DFT results

[HSE03] CuCoZnGa in F4̄3m: volume = 13.1 Å³/atom
[RS-DDH] PbCd3Se2Te2 in Amm2: calculated band gap Eg = 1.55 eV
[OFR2] BaSr₂Zn in P4/mmm: heat of formation = -0.06 eV atom⁻¹
[r²SCAN] ZnScInSSe₃ in P1 (remark: doubtful): direction-averaged hole mass mh (harmonic mean) = 0.928 mₑ
[PBEsol+DMFT] Mn₅Pt in Cmmm: largest persistent d-electron local moment in the paramagnet = 1.812 μ_B, highest instantaneous on-site magnetic moment of the d electrons = 2.651 μ_B, mass enhancement factor = 3.295
[vdW-DF-cx] Au₃Ni in P6₃/mmc: volume = 15.9 Å³/atom
[HSE06+D3(BJ)] SiGeO₄ in I4₁/a: min. optical phonon freq. at Γ (imag. as negative) = 85.16 cm⁻¹
[optB86b-vdW] TaPt₅ in C2/m (remark: doubtful: it includes the strain energy of another functional's geometry): heat of formation = -0.53 eV atom⁻¹
[SevenNet-0 (machine-learned potential)] ZrCuSiAs-type LaZnAsO: min. optical phonon freq. at Γ (imag. as negative) = 54.37 cm⁻¹
[r²SCAN] Mg₂CdHgTe₄ in P3m1, (0001) plane strained biaxially by -1%: min. optical phonon freq. at Γ (imag. as negative) = 20.92 cm⁻¹
[BLYP] L12 TiRh₃, ε_[111] = -1.5%, uniaxial: calculated band gap Eg = 0.00 eV [measured: unstrained TiRh3 (Pm-3m): band gap = 0 eV (a metal, no gap)]
[PET-MAD-S 1.6+D3(BJ) (machine-learned potential)] YLuGa₂Te₆ in Cm: polycrystalline shear modulus in the Voigt-Reuss-Hill approximation = 13.61 GPa, Young's modulus (Voigt–Reuss–Hill average) = 34.89 GPa, maximum zone-centre phonon frequency ω_max of the modelled cell = 221.7 cm⁻¹, LuGaTe₃–YGaTe₃ mixing energy (Cmc21 endmembers as reference) = 0.202 meV/atom, Hill-averaged Poisson ratio = 0.282